Computed values

1. Rb₄Au₂O(010) slab [C2/m], 6.5 Å film: r2SCAN+D3(BJ) surface formation energy 0.28 J/m²
2. Rh₂AgZn₃(010) slab [Cmmm], 6.3 Å film: HSE06 (remark: doubtful: it includes the strain energy of another functional's geometry) surface formation energy 1.65 J/m²
3. La2NiS [Cmcm], (001) surface, 6.2 Å film: r2SCAN (remark: doubtful: it includes the strain energy of another functional's geometry) surface formation energy 1.03 J/m²
4. Pb₂CdS₂Se(010) slab [P1], 4.2 Å film: r2SCAN surface formation energy 0.22 J/m²
5. Y₂Fe₃Al(10-10) slab [P6₃/mmc], 4.5 Å film: PBEsol+SOC (remark: doubtful: it includes the strain energy of another functional's geometry) surface formation energy 1.33 J/m²
6. TaRhCoZn [F-43m], (110) surface, 8.5 Å film: PET-OMat-S (machine-learned potential) surface formation energy 1.91 J/m²
7. BaPt(11-20) slab [P6₃/mmc], 12.5 Å film: PET-OMat-S (machine-learned potential) surface formation energy 0.53 J/m²
8. TaNb₂Mn₃(110) slab [P4/mmm], 4.3 Å film: r2SCAN surface formation energy 2.34 J/m²
9. ilmenite-type sodium manganese trichloride(10-11) slab, 10.8 Å film: r2SCAN+rVV10 surface formation energy 0.40 J/m²
10. ScAl₂(10-10) slab [P6₃/mmc], 13.8 Å film: PBEsol surface formation energy 1.47 J/m²
11. Hf2Ti3CN4 [I4mm], (110) surface, 6.5 Å film: HSE06 (remark: doubtful: it includes the strain energy of another functional's geometry) surface formation energy 1.44 J/m²
12. Zn₂SnAs₃(010) slab [Cc], 12.2 Å film: PET-MAD-S 1.6 (machine-learned potential) surface formation energy 0.69 J/m²
13. BaCuBiSe₃(010) slab [P2₁/m], 8.3 Å film: AM05 (remark: doubtful: it includes the strain energy of another functional's geometry) surface formation energy 0.46 J/m²
14. CsTlCu2Cl4 [I222], (010) surface, 4.0 Å film: PBEsol surface formation energy 0.12 J/m²
15. Cr₈Rh(101) slab [I4/mmm], 8.1 Å film: r2SCAN surface formation energy 3.36 J/m²
16. Cd3Hg2Se2Te3 [Cm], (010) surface, 9.0 Å film: Stillinger-Weber (force field) surface formation energy 0.56 J/m²